Calculated properties

Calculations on triclinic FeMo17NiS39Ti3 in P1 with r²SCAN (remark: the magnetic order is undecided) yield a magnetization M of 0.08 μ_B/atom.
With r²SCAN, we obtain for trigonal Ge7Hf10 in P-31m a magnetization M of 0.00 μ_B/atom.
Calculations on triclinic Ge3LiNa2S5Se in P-1 with HSEsol yield a magnetization M of 0.00 μ_B/atom.
Calculations on triclinic HInMoO5 in P-1 with HSE06+D3 yield a magnetization M of 0.00 μ_B/atom.
Calculations on tetragonal La5Si4 in P41212 with GGA-PBEsol yield a magnetization M of 0.00 μ_B/atom.
Calculations on monoclinic CdCl2H4I2O in C2/m with r²SCAN+rVV10 yield a magnetization M of 0.00 μ_B/atom.
Calculations on Al8VMo3N16H8 in P63/mmc with r²SCAN yield a magnetization M of 0.00 μ_B/atom.
Calculations on tetragonal CuGaHg2S4 in I-4 with HSE yield a magnetization M of 0.00 μ_B/atom.
With r²SCAN, we obtain for cubic Fe6NiO24RhSr8 in Pm-3m a magnetization M of 0.64 μ_B/atom.
With r²SCAN, we obtain for rhombohedral Cu6F42HfMnSb6 in R-3 a magnetization M of 0.00 μ_B/atom.
With r²SCAN, we obtain for trigonal ordered W0.5Mo0.5O3 in P3m1 a magnetization M of 0.00 μ_B/atom.
Calculations on monoclinic Cl5Cs4Cu in Pm with r²SCAN yield a magnetization M of 0.00 μ_B/atom.
With HSE, we obtain for La3BiO6 in Ia-3 a magnetization M of 0.00 μ_B/atom.
With r²SCAN+rVV10, we obtain for rhombohedral Co3In6Ni6Rb2Sn5 in R-3m a magnetization M of 0.00 μ_B/atom.
With r²SCAN, we obtain for monoclinic ordered CsSr0.5Ca0.5I3 in P21/c a magnetization M of 0.00 μ_B/atom.
Calculations on Ba4AcIn2SnO10 in P4/mmm with GGA-PBEsol yield a magnetization M of 0.00 μ_B/atom.